First-principles data

formula  symmetry  system  measured  functional  remark  result
hexagonal Ge₂Sb₂Te₅  No. 164  -  formation enthalpy = -96.16 kJ/mol, or -0.1107 eV/atom (layered tetradymite-like, 298 K, silver-saturated, extrapolated from 455-505 K, EMF of galvanic cells)  r²SCAN+rVV10  doubtful: it includes the strain energy of another functional's geometry  E_form -0.08 eV per atom
NaLuTi2O6  Amm2  at 2.5 GPa  -  PBE  doubtful: the k-points may have missed a band edge, or a crossing of bands  average electron effective mass 1.74 m_0